Simulation summary

crystal	symmetry	system	functional	remark	result
C at the Ru(0001)/Ti(0001) coincidence interface	-	Γ = 1/1.01 atoms/nm², 16:13 interface supercell, twisted by 13.9°, Ti lattice strained 2.2% and 2.2%	PBEsol	not checked against measurements; an idealized interface, with no sites tried inside the Ti; a lower, rearranged form isn't counted	segregation energy from an interstitial site in bulk Ru (negative if bound) (most stable site) -2.10 eV
gallium–selenium neutral-atom pair in isolation	-	for the lowest-energy unrestricted determinant found	scalar-relativistic r²SCAN	-	net number of unpaired spins (1.2 Å apart) 1; net number of unpaired spins (1.3 Å apart) 1; net number of unpaired spins (1.4 Å apart) 1; net number of unpaired spins (1.5 Å apart) 1; net number of unpaired spins (1.6 Å apart) 1; net number of unpaired spins (1.8 Å apart) 1
methylated a-SiO2 representing SiOCH, with surface densities of 2.8 nm⁻² for Si-CH3 and 1.4 nm⁻² for OH	-	reaction O-H* + Ru(cymene)(chd) → O-Ru(chd)(cymene·H)* (Ru(cymene)(chd) = (1,3-cyclohexadiene)(p-cymene)ruthenium) at a full inhibitor layer of (dimethylamino)trimethylsilane (bound by SiMe3(NMe2) + H* → SiC3H9* + C2H7N; 0.7 per nm²), 1.45 nm² periodic slab, gas held at 10 Pa	transition-state theory on rev-vdW-DF2//r²SCAN+rVV10	not checked against measurements; an unconfirmed saddle; one patch of a glass that a learned potential made; the product can fall back, so it assumes a further step that takes 1 s; the slab may have a lower form; with estimated vibrations	log10 of the net rate per site in s⁻¹, ignoring competing reactions (150 °C) -25.1; log10 of the net rate per site in s⁻¹, ignoring competing reactions (250 °C) -23.4; log10 of the net rate per site in s⁻¹, ignoring competing reactions (350 °C) -22.3
zirconium mononitride	Fm-3m	Ni in an interstitial position (Ni_i)	optB86b-vdW on r²SCAN geometries	not checked against measurements	solution energy (against bulk Ni) 5.76 eV